DFT results

## CaNiF6 (space group R-3), +3% [1-100] uniaxial strain
DFT-PBEsol results
remark: without LO-TO splitting
highest phonon wavenumber at q = 0 (without LO–TO splitting): 624 1/cm

## Mo2GaC MAX phase, +1% [1-100] uniaxial strain
DFT-PBEsol results
lowest optical-branch frequency at the BZ center (negative for an imaginary mode): 81.20 1/cm

## AgMnInSe3 (space group P1)
DFT-r2SCAN results
electron effective mass m*: 0.15 m_0

## La2ZnAgGe2 (space group P-6m2)
MACE-MPA-0 (machine-learned potential) results
volume: 24.1 Å3/atom